DFT results

(Al, Mo) co-doped rutile TiO₂ with 2 Al and 1 Mo on Ti sites in 8 formula units, lowest arrangement found, stress-free, space group Imm2, the ideal rutile cell's axes a ≤ b, single domain at 0 K and fixed strain by r²SCAN+rVV10 with PBEsol's Born charges and ε∞ (remark: this method missed its lab check; the cell is polar, so this may be a frozen ferroelectric's response; undoped rutile TiO2 comes out much too soft) => large-signal permittivity along c over ±1 MV/cm 44.9, polarization change ΔP along c under an applied field of 1 MV/cm 3.89 μC cm⁻², stored energy density ∫E dP from 0 to 1 MV/cm along c 1.93 J/cm³
KNbO₃ perovskite, (001) film at -3% biaxial strain, space group P4mm, pseudocubic axes a ≤ b, single domain at 0 K and fixed strain by GGA-PBEsol (remark: the same calculation in r2SCAN+rVV10 missed its lab check; the cell is polar, so this may be a frozen ferroelectric's response) => large-signal out-of-plane permittivity over ±1 MV/cm 12.0, out-of-plane induced polarization at 1 MV/cm 0.98 μC cm⁻², capacitive energy density at 1 MV/cm (E ⊥ film plane) 0.49 J/cm³
rutile-type TiO₂ with 1 Ge substituted for Ti per 8 formula units, (101) film clamped to the lattice of SnO2, space group P1, the ideal rutile cell's axes, single domain at 0 K and fixed strain by GGA-PBEsol (remark: the same calculation in r2SCAN+rVV10 missed its lab check; the cell is polar, so this may be a frozen ferroelectric's response; undoped rutile TiO2 comes out much too soft) => large-signal out-of-plane permittivity over ±1 MV/cm 67.5, out-of-plane ΔP at 1 MV/cm (stiffer polarity) 5.82 μC cm⁻², stored energy density U (E = 1 MV/cm, out of plane, stiffer polarity) 2.89 J/cm³
BaTiO₃ perovskite, (111) film at -2% biaxial strain, space group R3m, pseudocubic axes a ≤ b ≤ c, single domain at 0 K and fixed strain by r²SCAN+rVV10 with PBEsol's Born charges and ε∞ (remark: this method missed its lab check; the cell is polar, so this may be a frozen ferroelectric's response) => large-signal out-of-plane permittivity over ±1 MV/cm 45.6, out-of-plane ΔP at 1 MV/cm (stiffer polarity) 3.50 μC cm⁻², stored energy density U (E = 1 MV/cm, out of plane, stiffer polarity) 1.69 J/cm³
perovskite-phase SrTiO₃ with Ba occupying 1 of the Sr sites in 4 formula units, (001) film clamped to the lattice of SrRuO3, space group Pm, pseudocubic axes a ≤ b, single domain at 0 K and fixed strain by GGA-PBEsol (remark: the same calculation in r2SCAN+rVV10 missed its lab check; for one orientation of the dopants; seems to include a switch that may be irreversible; the cell is polar, so this may be a frozen ferroelectric's response; omits the quantum motion that keeps real SrTiO3 non-polar) => large-signal out-of-plane permittivity over ±1 MV/cm 322, out-of-plane ΔP at 1 MV/cm (stiffer polarity) 5.77 μC cm⁻², stored energy density U (E = 1 MV/cm, out of plane, stiffer polarity) 2.55 J/cm³
(W + N)-doped rutile TiO₂ (8-f.u. cell, 1 Ti replaced with W, 2 O replaced with N), lowest arrangement found, stress-free, space group Cm, the ideal rutile cell's axes a ≤ b, single domain at 0 K and fixed strain by LDA (remark: the same calculation in r2SCAN+rVV10 missed its lab check; the cell is polar, so this may be a frozen ferroelectric's response; undoped rutile TiO2 comes out much too soft) => large-signal permittivity along c over ±1 MV/cm 187, field-induced polarization at 1 MV/cm along c (stiffer field polarity) 14.99 μC cm⁻², dielectric energy density at 1 MV/cm along the stiffer of the ±c directions 6.48 J/cm³, P(1 MV/cm) − P(0) along c in the softer sense 17.99 μC cm⁻², stored energy density at 1 MV/cm along c (softer field polarity) 8.86 J/cm³
rutile-type TiO₂ with 1 Hf substituted for Ti per 8 formula units, (001) film at +2% biaxial strain, space group P1, the ideal rutile cell's axes a ≤ b, single domain at 0 K and fixed strain by GGA-PBEsol (remark: the same calculation in r2SCAN+rVV10 missed its lab check; functionals disagree on how polar it is; the cell is polar, so this may be a frozen ferroelectric's response; undoped rutile TiO2 comes out much too soft) => large-signal out-of-plane permittivity over ±1 MV/cm 207, out-of-plane ΔP at 1 MV/cm (stiffer polarity) 18.03 μC cm⁻², stored energy density U (E = 1 MV/cm, out of plane, stiffer polarity) 8.68 J/cm³
periodic (100) heterostructure of rutile-structured TiO₂ and GeO₂, 1 and 3 cation planes in turn, stress-free, space group P2/m, the ideal rutile cell's axes, single domain at 0 K and fixed strain by GGA-PBEsol (remark: the same calculation in r2SCAN+rVV10 missed its lab check; undoped rutile TiO2 comes out much too soft) => εr (E ⊥ layers, between ±1 MV/cm) 21.0, out-of-plane polarisation induced by a field of 1 MV/cm 1.77 μC cm⁻², energy-storage density W at E = 1 MV/cm (E ⊥ layers) 0.88 J/cm³
rutile TiO2, (101) film strained 50% of the way to the lattice of SnO2, space group P1, the ideal rutile cell's axes, single domain at 0 K and fixed strain by r²SCAN+rVV10 with PBEsol's Born charges and ε∞ (remark: this method missed its lab check; its symmetry isn't settled; undoped rutile TiO2 comes out much too soft) => large-signal out-of-plane permittivity over ±1 MV/cm 341, out-of-plane ΔP at 1 MV/cm (stiffer polarity) 29.99 μC cm⁻², stored energy density U (E = 1 MV/cm, out of plane, stiffer polarity) 15.51 J/cm³
RP-type layered perovskite Sr₃Zr₂O₇, stress-free, space group Cmc21, the ideal Ruddlesden-Popper cell's axes a ≤ b, single domain at 0 K and fixed strain by GGA-PBEsol (remark: not checked against measurements) => relative permittivity εr in the b direction from the D–E chord between ±1 MV/cm 32.4, polarization change ΔP along b under a field of 1 MV/cm applied in the stiffer sense 2.75 μC cm⁻², ESD at 1 MV/cm along b (stiffer bias polarity) 1.36 J/cm³, b-axis polarisation at 1 MV/cm relative to zero field (softer sense) 2.81 μC cm⁻², stored energy density ∫E dP from 0 to 1 MV/cm along b, on the softer side of the P–E curve 1.41 J/cm³
anatase TiO₂ supercell of 8 formula units with 1 Mg and 1 W substituting for Ti, lowest arrangement found, stress-free, space group P-42m, the ideal anatase cell's axes a ≤ b, single domain at 0 K and fixed strain by GGA-PBEsol (remark: the same calculation in r2SCAN+rVV10 missed its lab check) => relative permittivity εr in the b direction from the D–E chord between ±1 MV/cm 52.3, b-axis polarisation at 1 MV/cm relative to zero field 4.54 μC cm⁻², energy-storage density W at E = 1 MV/cm (E ∥ b) 2.26 J/cm³
RP-type layered perovskite Sr₂TiO₄, (001) film clamped to the lattice of SrMoO3, space group Fmm2, the ideal Ruddlesden-Popper cell's axes a ≤ b, single domain at 0 K and fixed strain by r²SCAN+rVV10 with PBEsol's Born charges and ε∞ (remark: this method missed its lab check; functionals disagree on how polar it is; the cell is polar, so this may be a frozen ferroelectric's response) => large-signal out-of-plane permittivity over ±1 MV/cm 17.1, out-of-plane induced polarization at 1 MV/cm 1.42 μC cm⁻², capacitive energy density at 1 MV/cm (E ⊥ film plane) 0.72 J/cm³
PbTiO₃ perovskite, (001) film at +1% biaxial strain, space group Amm2, pseudocubic axes a ≤ b, single domain at 0 K and fixed strain by r²SCAN+rVV10 with PBEsol's Born charges and ε∞ (remark: this method missed its lab check; the cell is polar, so this may be a frozen ferroelectric's response) => large-signal out-of-plane permittivity over ±1 MV/cm 172, out-of-plane induced polarization at 1 MV/cm 15.15 μC cm⁻², capacitive energy density at 1 MV/cm (E ⊥ film plane) 7.34 J/cm³
(111) SrTiO₃/SrHfO₃ perovskite SL, 1 and 1 cation planes in turn, stress-free, space group P21/c, pseudocubic axes a ≤ b ≤ c, single domain at 0 K and fixed strain by r²SCAN+rVV10 with PBEsol's Born charges and ε∞ (remark: this method missed its lab check; omits the quantum motion that keeps real SrTiO3 non-polar) => εr (E ⊥ layers, between ±1 MV/cm) 47.8, out-of-plane polarisation induced by a field of 1 MV/cm 4.14 μC cm⁻², energy-storage density W at E = 1 MV/cm (E ⊥ layers) 2.07 J/cm³
perovskite-phase SrTiO₃ with Mg occupying 1 of the Sr sites in 4 formula units, stress-free, space group Pm, pseudocubic axes a ≤ b ≤ c, single domain at 0 K and fixed strain by GGA-PBEsol (remark: the same calculation in r2SCAN+rVV10 missed its lab check; the cell is polar, so this may be a frozen ferroelectric's response; omits the quantum motion that keeps real SrTiO3 non-polar) => relative permittivity εr in the b direction from the D–E chord between ±1 MV/cm 95.4, b-axis polarisation at 1 MV/cm relative to zero field 8.36 μC cm⁻², energy-storage density W at E = 1 MV/cm (E ∥ b) 3.85 J/cm³
(La, Al) co-substituted perovskite CaTiO₃ (1 La on Ca sites and 1 Al on Ti sites per 8 formula units), one quasi-random cell, stress-free, space group P1, pseudocubic axes a ≤ b ≤ c, single domain at 0 K and fixed strain by GGA-PBEsol (remark: the same calculation in r2SCAN+rVV10 missed its lab check; the cell is polar, so this may be a frozen ferroelectric's response; r2SCAN+rVV10 overestimates undoped CaTiO3's permittivity) => relative permittivity εr in the b direction from the D–E chord between ±1 MV/cm 149, polarization change ΔP along b under a field of 1 MV/cm applied in the stiffer sense 11.47 μC cm⁻², ESD at 1 MV/cm along b (stiffer bias polarity) 4.39 J/cm³, b-axis polarisation at 1 MV/cm relative to zero field (softer sense) 14.70 μC cm⁻², stored energy density ∫E dP from 0 to 1 MV/cm along b, on the softer side of the P–E curve 5.08 J/cm³